Calculations on an In dangling bond (backed by two As and two O) with added Cl near the interface of Al2O3 on In-terminated InAs(001) (1.0 Å into the InAs from interface 1, the upper cation-terminated (001) face of InAs against Al2O3) with HSE06 (remark: one site in one model; shallow levels aren't counted; a lower structure may be missing; the passivant also bonds to other atoms; includes a wider rearrangement of the stack) yield a stable charge across the gap of InAs of 0.00 e.